## Na6OTe2 [No. 164], (10-10) surface, film 11.8 angstroms in thickness
DFT-r2SCAN results
electron affinity χ: 2.89 eV

## Cd3Hg2S4Se [No. 119], (100) surface, film 6.3 angstroms in thickness
DFT (LDA) results
electron affinity χ: 4.59 eV

## BaV2F12 [P1], sheet, 2 layers
HISS results
electron affinity χ: 6.71 eV

## SnPtS2Te2 [Imm2], (110) surface, 10.8 Å film
DFT-HSE06 results
electron affinity χ: 4.83 eV

## LiNbO3-type LiUO3, (11-20) surface, film 5.4 angstroms in thickness
DFT-PBEsol results
electron affinity χ: 3.21 eV

## Pd2GeO6, two-dimensional crystal
DFT (LDA) results
electron affinity χ: 6.46 eV

## RbSr2BiO5 [No. 71], (100) surface, film 6.3 angstroms in thickness
DFT-HSE06 results
electron affinity χ: 2.53 eV

## KNa2P [No. 225], (110) surface, film 12.7 angstroms in thickness
DFT-r2SCAN results
electron affinity χ: 2.29 eV